First-principles data

compound; case; functional; remark; s-electron gain inside the atomic sphere vs. the same atom with no defect
non-crystalline In-Ga oxide of metal composition In:Ga = 1:5; "Ga atom (with a share of the trapped electrons; neighbours O at 1.90, 1.91 and 1.92 Å; H at 2.17 Å; nearest metal Ga at 2.38 Å; 1.44 Å from the defect) at an O vacancy holding one H (charge -1; as H on metal; the missing O was bonded to 1 In and 2 Ga; nearest metals Ga at 1.4 Å, Ga at 1.6 Å, In at 2.4 Å, Ga at 2.8 Å and Ga at 3.4 Å)"; r2SCAN meta-GGA; "a learned potential made the glass; metals trap two of the electrons, and in HSE06 such forms are almost never as stable as charge +1"; 0.13
non-crystalline In-Zn oxide of metal composition In:Zn = 5:1; "In atom (with a share of the trapped electrons; neighbours O at 2.11, 2.16, 2.34 and 2.53 Å; nearest metal In at 3.01 Å; 1.76 Å from the defect) at an O vacancy (charge 0; the missing O was bonded to 3 In; nearest metals In at 1.8 Å, In at 1.9 Å, In at 2.4 Å, Zn at 3.0 Å and In at 3.8 Å)"; r2SCAN meta-GGA; a learned potential made the glass; 0.14
non-crystalline Ga-Zn oxide of metal composition Ga:Zn = 1:5; "Zn atom (with a share of the trapped electrons; neighbours O at 1.92, 1.99 and 2.26 Å; nearest metal Zn at 2.49 Å; 3.47 Å from the defect) at interstitial H (charge -1; as a hydroxyl; nearest metals Zn at 2.4 Å, Zn at 2.4 Å, Zn at 2.5 Å, Ga at 2.6 Å and Zn at 2.8 Å)"; r2SCAN meta-GGA; "a learned potential made the glass; metals trap two of the electrons, and in HSE06 such forms are almost never as stable as charge +1"; 0.07
amorphous InGaZnO4 cooled from the melt at 270 K/ps; "In atom (with a share of the trapped electrons; neighbours O at 2.10, 2.14, 2.26, 2.29 and 2.61 Å; nearest metal Zn at 2.87 Å; 1.84 Å from the defect) at an O vacancy with one H 2.3 Å away (charge -1; as H on metal; the missing O was bonded to 2 In and 2 Zn; the metals nearest to the vacant site are Zn at 1.6 Å, In at 1.8 Å, Zn at 1.9 Å, In at 2.3 Å and Ga at 3.4 Å)"; r2SCAN meta-GGA; "a learned potential made the glass; it may ionize in a larger cell; metals trap two of the electrons, and in HSE06 such forms are almost never as stable as charge +1"; 0.09
non-crystalline Ga-Zn oxide of metal composition Ga:Zn = 1:1; "Ga atom (with a share of the trapped electrons; neighbours O at 1.82, 1.90 and 2.00 Å; nearest metal Zn at 2.39 Å; 1.39 Å from the defect) at an O vacancy (charge 0; the missing O was bonded to 2 Ga and 1 Zn; nearest metals Ga at 1.4 Å, Zn at 1.8 Å, Ga at 2.0 Å, Zn at 3.1 Å and Zn at 3.2 Å)"; r2SCAN meta-GGA; a learned potential made the glass; 0.12
non-crystalline In-Zn oxide of metal composition In:Zn = 1:3; "Zn atom (with a share of the trapped electrons; neighbours O at 1.94, 2.02 and 2.04 Å; nearest metal Zn at 2.69 Å; 1.44 Å from the defect) at an O vacancy with one H 3.0 Å away (charge -1; as H on metal; the missing O was bonded to 1 In and 3 Zn; the metals nearest to the vacant site are Zn at 1.4 Å, Zn at 1.5 Å, In at 2.1 Å, Zn at 2.5 Å and Zn at 3.2 Å)"; r2SCAN meta-GGA; "a learned potential made the glass; it may ionize in a larger cell; metals trap two of the electrons, and in HSE06 such forms are almost never as stable as charge +1"; 0.05
non-crystalline In-Ga oxide of metal composition In:Ga = 1:2; "In atom (with a share of the trapped electrons; neighbours O at 2.19, 2.20, 2.23, 2.27 and 2.29 Å; nearest metal In at 2.83 Å; 2.08 Å from the defect) at an O vacancy holding one H (charge -1; as H on metal; the missing O was bonded to 2 In and 2 Ga; nearest metals In at 1.8 Å, Ga at 2.0 Å, In at 2.1 Å, Ga at 2.5 Å and Ga at 3.7 Å)"; r2SCAN meta-GGA; "a learned potential made the glass; metals trap two of the electrons, and in HSE06 such forms are almost never as stable as charge +1"; 0.08
non-crystalline In-Ga oxide of metal composition In:Ga = 1:1; "In atom (with a share of the trapped electrons; neighbours O at 2.08, 2.16, 2.18 and 2.40 Å; nearest metal Ga at 2.95 Å; 1.98 Å from the defect) at an O vacancy (charge 0; the missing O was bonded to 2 In and 1 Ga; nearest metals Ga at 1.6 Å, In at 2.0 Å, In at 2.3 Å, In at 3.6 Å and In at 3.7 Å)"; r2SCAN meta-GGA; a learned potential made the glass; 0.07